First-principles data

crystal & case & method & remark & electronic adsorption energy ΔE$_{ads}$, exothermic negative [eV] \\
\hline
SiH$_3$ on amorphous SiO$_2$ with 4.1 OH/nm² & molecular adsorbate, areal density 0.69 nm⁻² & ωB97M-V//r2SCAN+rVV10 & the same calculation in r2SCAN+rVV10 missed its lab check; one small patch, and a learned potential made the glass; the surface is metastable, as it has a lower form & -0.29 \\